{"formula": "one nitrogen atom introduced into the amorphous Ti42Si8N50 structure", "case": "mean over cells, without zero-point energy", "xc": "PBEsol on rescaled r2SCAN geometries", "remark": "not checked against measurements; the glass itself settled at a site, which makes this unsure; a most stable site has a host atom moved to another place, and a lower one may have been missed; exchange with the host's own atoms wasn't searched, and may be easier; for H in metallic glasses such barriers are mostly above the measured ones; a learned potential made the glass", "activation energy of diffusion [eV]": 3.10}
{"formula": "an extra Cl atom in amorphous Ta36Si14N50", "case": "in one cell, at the highest saddle of the easiest endless path, with nearby atoms Ta 2.25, N 2.30, Ta 2.31, Ta 2.45, N 2.53, Ta 2.79 Å away, without zero-point energy", "xc": "RPBE on rescaled r2SCAN geometries", "remark": "not checked against measurements; a most stable site has a host atom moved to another place, and a lower one may have been missed; for H in metallic glasses such barriers are mostly above the measured ones; a learned potential made the glass", "activation energy of diffusion [eV]": 4.12}
{"formula": "one oxygen atom introduced into the amorphous TaC structure", "case": "mean over cells, without zero-point energy", "xc": "PBEsol on rescaled r2SCAN geometries", "remark": "not checked against measurements; the glass itself settled at a site, which makes this unsure; a most stable site has a host atom moved to another place, and a lower one may have been missed; for H in metallic glasses such barriers are mostly above the measured ones; a learned potential made the glass", "activation energy of diffusion [eV]": 3.36}
{"formula": "one carbon atom introduced into the amorphous Ti42Si8N50 structure", "case": "in one cell, at the highest saddle of the easiest endless path, with nearby atoms N 1.33, Ti 2.09, Ti 2.15, Ti 2.22 Å away, without zero-point energy", "xc": "RPBE on rescaled r2SCAN geometries", "remark": "not checked against measurements; a site's energy may be too low, if the glass itself settled; for H in metallic glasses such barriers are mostly above the measured ones; a learned potential made the glass", "activation energy of diffusion [eV]": 2.84}
{"formula": "one chlorine atom introduced into the amorphous Ti35Si22N43 structure", "case": "in one cell, at the highest saddle of the easiest endless path, with nearby atoms Ti 2.28, Si 2.48, Ti 2.53, N 2.55, N 2.60, Ti 2.63, Ti 2.68 Å away, without zero-point energy", "xc": "DFT-r2SCAN", "remark": "not checked against measurements; the glass itself settled at a site, which makes this unsure; a most stable site has a host atom moved to another place, and a lower one may have been missed; for H in metallic glasses such barriers are mostly above the measured ones; a learned potential made the glass", "activation energy of diffusion [eV]": 4.83}
{"formula": "an extra F atom in amorphous Ta4N5", "case": "in one cell, at the highest saddle of the easiest endless path, with nearby atoms Ta 2.18, Ta 2.21, N 2.29, N 2.42, N 2.43 Å away, without zero-point energy", "xc": "PBEsol on rescaled r2SCAN geometries", "remark": "not checked against measurements; a most stable site has a host atom moved to another place, and a lower one may have been missed; for H in metallic glasses such barriers are mostly above the measured ones; a learned potential made the glass", "activation energy of diffusion [eV]": 3.32}
{"formula": "one oxygen atom introduced into the amorphous Ta4N structure", "case": "mean over cells, without zero-point energy", "xc": "PBEsol on rescaled r2SCAN geometries", "remark": "not checked against measurements; a most stable site has a host atom moved to another place, and a lower one may have been missed; for H in metallic glasses such barriers are mostly above the measured ones; a learned potential made the glass", "activation energy of diffusion [eV]": 1.93}